Simulation summary

We ran MACE-MPA-0 (machine-learned potential) on Ni2FeMn [C2/m] (-1% [100] uniaxial strain) (remark: not the ground state) and found that its strain-induced change in total energy is 1.112 meV per atom and its uniaxial tensile stress (negative in compression) is -3.137 GPa. We ran rigid-ion Morse (force field) on Cu2O [Pn-3m] (+1.5% (001) biaxial strain) and found that its strain-induced change in total energy is -0.479 meV per atom and its mean in-plane stress (negative in compression) is -0.406 GPa. When Fe3Co2Ni [Cmmm] (+1% biaxial strain in the (001) plane) is calculated with EAM (force field) (remark: doubtful: it relaxed to a cell whose proportions differ from the given one's by over 8%), the strain-induced change in total energy is 0.712 meV per atom and the mean in-plane stress (negative in compression) is 1.027 GPa. When AgCuAl [P3m1] (+2.4% uniaxial strain along [0001]) is calculated with DFT-PBEsol (remark: doubtful), the strain-induced change in total energy is 3.941 meV per atom. When GeSi5N8 [I-4] (-3% (001) biaxial strain) is calculated with SevenNet-l3i5 (machine-learned potential), the strain-induced change in total energy is 19.21 meV per atom and the mean in-plane stress (negative in compression) is -10.12 GPa. We ran EAM (force field) on Ti5Zr [P-6m2] (uniaxial ε_[11-20] = +3%, ε⊥ = 0) and found that its strain-induced change in total energy is 6.849 meV per atom and its uniaxial tensile stress (negative in compression) is 3.739 GPa. When Ga4AsPSb2 [P-4m2] (+3.38% shear strain between [110] and [001]) is calculated with MACE-MPA-0+D3(BJ) (machine-learned potential), the strain-induced change in total energy is 4.018 meV per atom and the shearing stress (τ) is 1.526 GPa. When Mo2NbZr3N6 [Cm] (+1% (010) biaxial strain) is calculated with PET-MAD-S 1.6 (machine-learned potential), the strain-induced change in total energy is 3.578 meV per atom and the mean in-plane stress (negative in compression) is 5.073 GPa.